{"compound": "AlAg₂", "space_group": "Cm", "method": "DFT-PBEsol", "lowest zone-centre optic mode frequency (negative when imaginary) [cm^-1]": 71.47}
{"compound": "Au₃Pd", "space_group": "I4/mmm", "method": "LDA+SOC", "remark": "doubtful: it includes the strain energy of another functional's geometry", "total-energy difference E − E_Pmm2 [meV/atom]": -36.80}
{"compound": "Ni₃Ge", "space_group": "P6₃/mmc", "system": "+2.4% uniaxial deformation along [11̄00]", "method": "DFT-r2SCAN", "volume per atom [Å³ per atom]": 11}
{"compound": "orthorhombic B19 nitinol", "method": "DFT-r2SCAN", "remark": "doubtful: the average over energy may be far from the value at the Fermi level itself, and can even change the other way", "DOS within ~0.2 eV of EF [states/eV per atom]": 0.829}
{"compound": "PbSnO3", "space_group": "R-3", "system": "at 9 GPa", "method": "DFT-PBEsol", "remark": "without LO-TO splitting", "highest phonon wavenumber at q = 0 (without LO–TO splitting) [cm^-1]": 630}
{"compound": "Mo₄ZrHf", "space_group": "F4̄3m", "method": "DFT-r2SCAN", "volume per atom [Å³ per atom]": 18}
{"compound": "Al₃CuY₂", "space_group": "P3m1", "method": "MACE-MPA-0 (machine-learned potential)", "bulk modulus B [GPa]": 69}
{"compound": "YAg₂Sr", "space_group": "Fm3̄m", "method": "DFT-PBEsol", "formation enthalpy [eV atom⁻¹]": -0.2}